Computed values

We ran DFT-r2SCAN on tetragonal SrGa3Sn in I4mm, #107 and found that its net magnetization is 0.0 μB/atom. When CaRhH3 in Pm-3m is calculated with DFT-PBEsol, the net magnetization is 0.0 μB/atom. We ran DFT-HSE06 on cubic HgSc2O4 in Fd-3m, #227 and found that its net magnetization is 0.0 μB/atom. We ran DFT-r2SCAN on LaAgO2 in P21/c and found that its net magnetization is 0.0 μB/atom. When TeCl in R-3m is calculated with r2SCAN+D4, the net magnetization is 0.0 μB/atom. We ran DFT-PBEsol on Co3SiP5 in Pmn21 and found that its net magnetization is 0.0 μB/atom. We ran optB86b-vdW on arsenopyrite-type RuSbTe in P21/c and found that its net magnetization is 0.0 μB/atom. When cubic KReO3 in Pm-3m, #221 is calculated with DFT-r2SCAN, the net magnetization is 0.0 μB/atom. When MgZn2-type KAu2 is calculated with DFT (LDA), the net magnetization is 0.0 μB/atom. When rhombohedral La2N in R-3m, #166 is calculated with DFT-PBEsol, the net magnetization is 0.0 μB/atom. When orthorhombic Cs3AuPb4 in Pmmn, #59 is calculated with DFT-r2SCAN, the net magnetization is 0.0 μB/atom. When B27 HfB is calculated with DFT-r2SCAN, the net magnetization is 0.0 μB/atom. When Zn(OH)F in Pnma is calculated with DFT-r2SCAN, the net magnetization is 0.0 μB/atom. We ran r2SCAN+rVV10 on orthorhombic Cs2PdBi2 in Cmcm, #63 and found that its net magnetization is 0.0 μB/atom. We ran r2SCAN+rVV10 on Ag2HgI4 in P-4m2 and found that its net magnetization is 0.0 μB/atom. We ran DFT-r2SCAN on rhombohedral YWN3 in R3c, #161 and found that its net magnetization is 0.0 μB/atom.